Simulation summary

| Compound | Symmetry | System | Theory | Remark | Result |
|---|---|---|---|---|---|
| orthorhombic TiNb3B4 | Pmm2 | - | DFT-r2SCAN | - | lattice constant a 3.138 Å; lattice constant b 3.281 Å; lattice constant c 8.705 Å |
| monoclinic Ag2CuSn | Pm | Au_Cu center (next to 6 Ag, 2 Cu and 4 Sn), 25% Au-doped | DFT-r2SCAN | - | lattice constant a 5.911 Å; lattice constant b 4.643 Å; lattice constant c 10.35 Å; mean distance from the doped site to its 12 nearest neighbours 2.931 Å; change in volume per atom 2.399 % |
| rhombohedral Ba2AuO2Br | R-3m | Te_Br center, site fraction 1/4 | DFT-r2SCAN | - | lattice constant a 4.349 Å; lattice constant c 30.35 Å; mean distance from the doped site to its 18 nearest neighbours 3.941 Å; change in volume per atom 1.909 % |
| orthorhombic ordered Sn0.125Ge0.125Si0.75 | Pmm2 | C_Ge center, site fraction 1/4 | DFT-r2SCAN | - | lattice constant a 3.904 Å; lattice constant b 3.910 Å; lattice constant c 11.09 Å; mean distance from the doped site to its 4 nearest neighbours 2.030 Å; change in volume per atom -4.004 % |
| hexagonal AgCu6In | P-6m2 | - | DFT-r2SCAN | - | lattice constant a 5.355 Å; lattice constant c 4.309 Å |
| trigonal In5AlSb6 | P3m1 | As_Sb center (site 4 of 6), site fraction 1/18 | DFT-r2SCAN | - | lattice constant a 4.570 Å; lattice constant c 22.40 Å; mean distance from the doped site to its 4 nearest neighbours 2.627 Å; change in volume per atom -1.181 % |
| CaPt2AlGe | P4/nmm | Pb substituting for Al, 10% Pb | DFT-r2SCAN | - | lattice constant a 4.207 Å; lattice constant c 10.65 Å; mean distance from the doped site to its 4 nearest neighbours 2.718 Å; change in volume per atom 1.464 % |
| monoclinic In3GaSeS3 | Pm | Pb_In center (next to 1 In and 3 S), site fraction 1/12 | DFT-r2SCAN | - | lattice constant a 4.712 Å; lattice constant b 3.933 Å; lattice constant c 10.69 Å; mean distance from the doped site to its 4 nearest neighbours 2.785 Å; change in volume per atom 0.150 % |
| TiTa | Cmmm | - | DFT-r2SCAN | - | lattice constant a 4.699 Å; lattice constant b 16.04 Å; lattice constant c 4.672 Å; density 10.79 g/cm³; mean distance to the nearest neighbour 2.769 Å; shortest distance between two atoms 2.728 Å |
| trigonal Zr2Ge | P31m | - | DFT-r2SCAN | - | lattice constant a 7.448 Å; lattice constant c 3.811 Å |
| CaIrO3 | Cmcm | Sb substituting for Ir, 1 in 6 | DFT-r2SCAN | - | lattice constant a 3.162 Å; lattice constant b 9.861 Å; lattice constant c 7.318 Å; mean distance from the doped site to its 6 nearest neighbours 2.006 Å; change in volume per atom 1.344 % |
| RbZnInAs2 | C2/m | - | DFT-r2SCAN | - | lattice constant a 13.77 Å; lattice constant b 4.301 Å; lattice constant c 9.983 Å |
| orthorhombic LaTi2AlO6 | Pmc21 | - | DFT-r2SCAN | - | lattice constant a 7.887 Å; lattice constant b 5.338 Å; lattice constant c 5.246 Å |
| orthorhombic lead zirconate | Imma | - | DFT-r2SCAN | - | lattice constant a 5.857 Å; lattice constant b 8.196 Å; lattice constant c 5.896 Å |
| monoclinic Al6P4AsSb | Pm | - | DFT-r2SCAN | - | lattice constant a 6.892 Å; lattice constant b 3.976 Å; lattice constant c 9.739 Å |
| Y3AlC | Pm-3m | Ga substituting for Al, 1 in 8 | DFT-r2SCAN | - | lattice constant a 4.884 Å; mean distance from the doped site to its 12 nearest neighbours 3.444 Å; change in volume per atom -0.240 % |
| tetragonal NiAuSn4 | P4/mmm | - | DFT-r2SCAN | - | lattice constant a 4.532 Å; lattice constant c 6.635 Å |
| orthorhombic Rb2VAs2 | Ibam | Cr_V center, site fraction 1/6 | DFT-r2SCAN | - | lattice constant a 7.493 Å; lattice constant b 13.89 Å; lattice constant c 6.296 Å; mean distance from the doped site to its 4 nearest neighbours 2.430 Å; change in volume per atom -0.229 % |
| rhombohedral Ir3RhCo4 | R3m | - | DFT-r2SCAN | - | lattice constant a 2.650 Å; lattice constant c 50.41 Å; density 14.87 g/cm³; mean distance to the nearest neighbour 2.552 Å; shortest distance between two atoms 2.478 Å |
| hexagonal ScIr3B2 | P6/mmm | Mg_Sc center, 11.1% Mg-doped | DFT-r2SCAN | doubtful: the cells may differ in a second way, such as a distortion that only some of them made, so their differences needn't come from the stated change | lattice constant a 5.519 Å; lattice constant c 2.911 Å; mean distance from the doped site to its 20 nearest neighbours 3.117 Å; change in volume per atom -0.571 % |
| tetragonal Hf5BN4 | I4/m | - | DFT-r2SCAN | - | lattice constant a 7.242 Å; lattice constant c 4.554 Å; density 13.34 g/cm³; mean distance to the nearest neighbour 2.263 Å; mean distance from Hf to its 6 nearest neighbours 2.286 Å |
| tetragonal Ca2Ni3AlSi4 | P-4m2 | Tl_Al center, site fraction 1/4 | DFT-r2SCAN | - | lattice constant a 3.975 Å; lattice constant c 10.01 Å; mean distance from the doped site to its 8 nearest neighbours 2.755 Å; change in volume per atom 1.543 % |
| cubic Mn2ZnGa | Fm-3m | Ni_Mn center, site fraction 1/16 | DFT-PBEsol | - | lattice constant a 5.830 Å; mean distance from the doped site to its 8 nearest neighbours 2.484 Å; change in volume per atom -0.460 % |
| rhombohedral Ca3Ta3WN8 | R-3m | O_N center (6-fold site), site fraction 1/16 | DFT-r2SCAN | - | lattice constant a 6.203 Å; lattice constant c 16.81 Å; mean distance from the doped site to its 6 nearest neighbours 2.305 Å; change in volume per atom -0.212 % |